{"compound": "ordered In0.75Ga0.25As", "space_group": "R3m, no. 160", "method": "GGA-PBEsol", "min. optical phonon freq. at Γ (imag. as negative) [1/cm]": 35.49}
{"compound": "ordered AlP0.5As0.25Sb0.25", "space_group": "P-42m, no. 111", "system": "-3.6% uniaxial strain along [110], other dimensions held", "method": "GFN1-xTB (tight binding)", "min. optical phonon freq. at Γ (imag. as negative) [1/cm]": 31.37}
{"compound": "HfGeO4", "space_group": "C2/m, no. 12", "method": "GGA-PBEsol", "min. optical phonon freq. at Γ (imag. as negative) [1/cm]": 79.60}
{"compound": "ordered Sc0.5In0.5N", "space_group": "R-3m, no. 166", "system": "+1.5% uniaxial strain along [0001]", "method": "GGA-PBE", "min. optical phonon freq. at Γ (imag. as negative) [1/cm]": 116.5, "average high-frequency dielectric constant": 9.333, "static refractive index n(0) averaged over directions": 3.055, "birefringence (n_e − n_o)": -0.023}